First-principles data

Q: What does DFT-r2SCAN give for off-center F_Ni in NiAl in Pm$\bar{3}$m?
A: The ΔV$_{rel}$, 216-site supercell is 4.0 Å³, the shortest defect–Al distance is 1.92 Å, the off-centre displacement of the F defect atom from its site is 0.75 Å and the Q$_{Bader}$(F), defect atom is -1.03 e.

Q: What does DFT-HSE06 give for interstitial N in BN in F-43m (in its lowest form at each charge) (remark: not checked against measurements)?
A: The relaxation volume ΔV$_{rel}$ of the 0 charge state is 10.5 Å³, the minimum dE_f/dε over defect orientations for biaxial tensile strain in the (001) plane, charge state 0 is -630 meV/%, the biaxial strain coefficient of the defect formation energy ((001) plane, tensile positive), highest value over all orientations, charge state 0 is -146 meV/%, the strain derivative of the defect formation energy for uniaxial stress along [110] (tensile strain positive), charge state 0, minimum over defect orientations is -318 meV/% and the strain derivative of the defect formation energy for uniaxial stress along [110] (tensile strain positive), charge state 0, maximum over defect orientations is -73 meV/%.

Task: estimate the DFT-HSE06 result for a palladium interstitial defect in ferroelectric orthorhombic HfO$_{2}$ (in the lowest-energy configuration along its migration path) (remark: not checked against measurements).
Answer: relaxation volume ΔV$_{rel}$ of the 0 charge state 15.7 Å³

Q: What does r²SCAN (VASP) give for the Au vacancy at the intrinsic stacking fault on (111) in Au in Fm$\bar{3}$m?
A: The V$_{rel}$ (far from the fault) is -6.9 Å³.

Task: estimate the DD-r²SCAN result for a defect pair of substitutional fluorine on the carbon site and substitutional nitrogen on the carbon site in 4H-SiC in P6$_{3}$mc (ground-state structure at each charge state q) (remark: not checked against measurements).
Answer: relaxation volume ΔV$_{rel}$ of the 0 charge state 5.4 Å³, biaxial strain coefficient of the formation energy, (001) plane, tensile strain positive, charge state q = 0 61 meV/%, strain derivative of the defect formation energy for uniaxial stress along [100] (tensile strain positive), charge state 0, minimum over defect orientations -40 meV/% and strain derivative of the defect formation energy for uniaxial stress along [100] (tensile strain positive), charge state 0, maximum over defect orientations 125 meV/%

Q: What does DFT-HSE06 give for an iridium interstitial defect in α-quartz SiO$_{2}$ in P3$_{2}$21 (ground-state structure at each charge state q) (remark: not checked against measurements)?
A: The relaxation volume ΔV$_{rel}$ of the 0 charge state is 31.5 Å³.

Task: estimate the DD-r²SCAN result for interstitial H in β-Ga2O3 in C2/m (in its lowest form at each charge) (remark: not checked against measurements).
Answer: charge-state +1 relaxation volume, Fermi level pinned to the valence band edge 2.7 Å³, relaxation volume in charge state +1 with the Fermi level at the conduction band minimum 9.9 Å³, dΔE_f/dε for (001) in-plane biaxial strain (positive in tension), q = +1, ε$_{F}$ = 0 at the VBM -26 meV/% and formation energy strain slope, uniaxial tension ∥ [100], q = +1, E$_{F}$ − E$_{VBM}$ = 0 -14 meV/%

Q: What does DD-r²SCAN give for a defect pair of substitutional silicon on the gallium site and a hydrogen interstitial defect in zincblende GaP (ground-state structure at each charge state q) (remark: the pair may not be bound; not checked against measurements)?
A: The charge-state +2 relaxation volume, Fermi level pinned to the valence band edge is 9.7 Å³, the relaxation volume in charge state +2 with the Fermi level at the conduction band minimum is 3.9 Å³, the lowest (most negative or least positive) strain derivative of the formation energy among defect orientations, (001) biaxial tension, charge state +2, Fermi level at the valence band maximum is -81 meV/%, the maximum dE_f/dε over defect orientations for biaxial tensile strain in the (001) plane, q = +2, E$_{F}$ at the VBM is -54 meV/%, the dE_f/dε for uniaxial stress ∥ [110] (ε > 0 in tension, q = +2, E$_{F}$ = E$_{VBM}$, min. over orientations) is -65 meV/% and the max. dE_f/dε over orientations (uniaxial stress ∥ [110], tensile ε > 0, q = +2, E$_{F}$ = E$_{VBM}$) is -14 meV/%.

Task: estimate the DFT-HSE06 result for a cobalt interstitial defect in wurtzite GaN (ground-state structure at each charge state q) (remark: not checked against measurements).
Answer: charge-state +1 relaxation volume, Fermi level pinned to the valence band edge 9.7 Å³, relaxation volume in charge state +1 with the Fermi level at the conduction band minimum 15.8 Å³, dΔE_f/dε for (001) in-plane biaxial strain (positive in tension), q = +1, ε$_{F}$ = 0 at the VBM -254 meV/% and formation energy strain slope, uniaxial tension ∥ [100], q = +1, E$_{F}$ − E$_{VBM}$ = 0 -86 meV/%

Task: estimate the DFT-HSE06 result for a defect pair of substitutional oxygen on the nitrogen site and a silicon-on-nitrogen antisite in beta-Si$_{3}$N$_{4}$ (ground-state structure at each charge state q) (remark: not checked against measurements).
Answer: relaxation volume ΔV$_{rel}$ of the 0 charge state 10.6 Å³, biaxial strain coefficient of the formation energy, (001) plane, tensile strain positive, charge state q = 0 -216 meV/%, strain derivative of the defect formation energy for uniaxial stress along [100] (tensile strain positive), charge state 0, minimum over defect orientations -169 meV/% and strain derivative of the defect formation energy for uniaxial stress along [100] (tensile strain positive), charge state 0, maximum over defect orientations 103 meV/%

Task: estimate the DFT-r2SCAN result for a defect pair of a monovacancy and an oxygen interstitial defect in diamond cubic Si (ground-state structure at each charge state q).
Answer: charge-state -1 relaxation volume, Fermi level pinned to the valence band edge -11.2 Å³, relaxation volume in charge state -1 with the Fermi level at the conduction band minimum -8.4 Å³, lowest (most negative or least positive) strain derivative of the formation energy among defect orientations, (001) biaxial tension, charge state -1, Fermi level at the valence band maximum 16 meV/%, maximum dE_f/dε over defect orientations for biaxial tensile strain in the (001) plane, q = -1, E$_{F}$ at the VBM 225 meV/%, dE_f/dε for uniaxial stress ∥ [110] (ε > 0 in tension, q = -1, E$_{F}$ = E$_{VBM}$, min. over orientations) 8 meV/% and max. dE_f/dε over orientations (uniaxial stress ∥ [110], tensile ε > 0, q = -1, E$_{F}$ = E$_{VBM}$) 164 meV/%

Task: estimate the DFT-HSE06 result for substitutional copper on the hafnium site in HfZrO$_{4}$ in Pc (ordered phase of the alloy, minimum-energy defect configuration at each q) (remark: not checked against measurements).
Answer: charge-state -1 relaxation volume, Fermi level pinned to the valence band edge -1.2 Å³ and relaxation volume in charge state -1 with the Fermi level at the conduction band minimum -3.0 Å³

Task: estimate the DFT-r2SCAN result for substitutional copper on the aluminum site in Al$_{3}$Ti in I4/mmm (Al site, Wyckoff position 4d, Al3Ti-type (D0_22)).
Answer: ΔV$_{rel}$, 256-site supercell -3.2 Å³, shortest defect–Al distance 2.63 Å and Q$_{Bader}$(Cu), defect atom -1.20 e

Task: estimate the HSEsol result for a defect pair of substitutional silicon on the gallium site and the oxygen self-interstitial in InGaZnO$_{4}$ in P2/m (no cation disorder, lowest-energy defect geometry at each charge) (remark: not checked against measurements).
Answer: charge-state -1 relaxation volume, Fermi level pinned to the valence band edge 2.0 Å³, relaxation volume in charge state -1 with the Fermi level at the conduction band minimum -1.7 Å³, dΔE_f/dε for (001) in-plane biaxial strain (positive in tension), q = -1, ε$_{F}$ = 0 at the VBM -198 meV/% and formation energy strain slope, uniaxial tension ∥ [100], q = -1, E$_{F}$ − E$_{VBM}$ = 0 -33 meV/%

Q: What does DD-r²SCAN give for a defect pair of substitutional hafnium on the aluminum site and substitutional oxygen on the nitrogen site in wurtzite AlN in P6$_{3}$mc (ground-state structure at each charge state q) (remark: not checked against measurements)?
A: The charge-state -1 relaxation volume, Fermi level pinned to the valence band edge is 12.9 Å³, the relaxation volume in charge state -1 with the Fermi level at the conduction band minimum is 5.9 Å³, the dΔE_f/dε for (001) in-plane biaxial strain (positive in tension), q = -1, ε$_{F}$ = 0 at the VBM is -362 meV/%, the dE_f/dε for uniaxial stress ∥ [100] (ε > 0 in tension, q = -1, E$_{F}$ = E$_{VBM}$, min. over orientations) is -141 meV/% and the max. dE_f/dε over orientations (uniaxial stress ∥ [100], tensile ε > 0, q = -1, E$_{F}$ = E$_{VBM}$) is -123 meV/%.

Q: What does DFT-r2SCAN give for a defect pair of substitutional germanium on the aluminum site and an aluminum vacancy in theta-Al$_{2}$O$_{3}$ (in the lowest-energy configuration along its migration path) (remark: not checked against measurements)?
A: The charge-state -2 relaxation volume, Fermi level pinned to the valence band edge is 1.9 Å³ and the relaxation volume in charge state -2 with the Fermi level at the conduction band minimum is -12.5 Å³.